DFT results

monoclinic ordered Hf0.5Ti0.5GeO4 in No. 8, N substituting for O (N(O)) (site 4 of 8), 1-in-24 replacement by r2SCAN+rVV10 => substitution energy 4.7 eV
orthorhombic Al5 Au1 La1 Pt1 in No. 44 by r2SCAN+rVV10 (remark: doubtful: it includes the strain energy of another functional's geometry) => energy of formation -0.8 eV per atom
triclinic Cs1 La1 S1 Te1 in No. 1 by N12-SX => theoretical band gap 2.6 eV
ZrWSi in Fmmm by AM05 => density of states within about 0.4 eV of the Fermi level 0.470 states/eV per atom
tetragonal In1 Pt6 Sc1 in No. 123, Cd substituting for In (Cd(In)), 1-in-4 replacement by AM05 (remark: doubtful: it includes the strain energy of another functional's geometry) => substitution energy 0.7 eV
trigonal Au2 Ba3 P4 Zn2 in No. 164 by r2SCAN => density of states within about 0.4 eV of the Fermi level 0.154 states/eV per atom
tetragonal Hf1 Mo1 Ni1 Ti1 in No. 99, (110)-oriented surface, film 4.5 angstroms in thickness by r2SCAN => work function 4.2 eV
Nb4AlC3 MAX phase, P substituting for C (P(C)) (site 1 of 2), x_P = 16.7% by r2SCAN => density of states within about 0.4 eV of the Fermi level 0.407 states/eV per atom